At the DFT-HSE06 level, Ca2O6SZn (R-3, rhombohedral) shows an electron band mass of 0.48 m₀.
According to rev-vdW-DF2, At3P (R-3, rhombohedral) ((0001) plane strained biaxially by +1.5%) has a unit-cell edge length a of 7.284 Å, a unit cell dimension c of 20.01 Å and a ρ_calc of 7.164 g/cm^3.
At the SevenNet-l3i5 (machine-learned potential) level, ordered CdSe0.5Te0.5 (Pmmn, orthorhombic) shows a formation energy per atom of -0.38 eV/atom.
According to SevenNet-0 (machine-learned potential), Co2Fe2Mn (Fmm2, orthorhombic) (strained +3.38% in shear between [010] and [001]) (remark: doubtful: it relaxed to a cell whose proportions differ from the given one's by over 8%) has an E_strained − E_unstrained of -12.38 meV atom⁻¹ and a shearing stress of 0.548 GPa.
At the DFT-HSE06 level, rock-salt NbC (Fm-3m) shows a formation energy per atom of -0.70 eV/atom. As measured, it has a formation enthalpy of -140.7 kJ/mol (298 K).
At the revTPSS level, Au2O4Zn (Fd-3m, cubic) (remark: doubtful: a missing or small moment may come from starting with too little spin, or none) shows a DOS within ~0.4 eV of EF of 1.047 states/eV per atom.
At the MS2 level, MgO3Zr (P4mm, tetragonal) shows an electron band mass of 0.45 m₀.
At the DFT-HSE06 level, Co10FeNi (Pmm2, orthorhombic) (at 5 gigapascals) (remark: doubtful: the cell isn't fully relaxed) shows a DOS within ~0.4 eV of EF of 0.313 states/eV per atom, a DOS spin polarization near EF of -29.92 % and a max. atomic spin moment ms of 3.262 Bohr magnetons.
According to MACE-MPA-0 (machine-learned potential), Cd2Be3S5 (I-4m2) has a formation energy per atom of -0.81 eV/atom.
At the SevenNet-l3i5 (machine-learned potential) level, Ga2Mg6Ni (P-62m, hexagonal) shows an incompressibility of 51 GPa.
At the r2SCAN+D3(BJ) level, C24H15BiF6O8S8 (P-1) (remark: without LO-TO splitting) shows an ω_max(Γ) of 3216 1/cm.
At the PET-MAD-S 1.6 (machine-learned potential) level, Ir3Nb4Pt (P2/m, monoclinic) shows an incompressibility of 236 GPa.
According to PET-OMat-S (machine-learned potential), AsB4N2P (Cm, monoclinic) has a lowest optical phonon frequency at Γ (imaginary shown as negative) of 123.1 1/cm.
According to MACE-MPA-0 (machine-learned potential), Hg3SSe4Zn2 (R3m, rhombohedral) has a volume of 27.1 A^3/atom.
According to mTASK, CS2 (P42/mnm, tetragonal) has a theoretical minimum direct energy gap of 4.243 eV.
At the DFT-HSE06 level, AlCu2Pt (P4/mmm, tetragonal) shows a theoretical E_gap of 0.00 eV.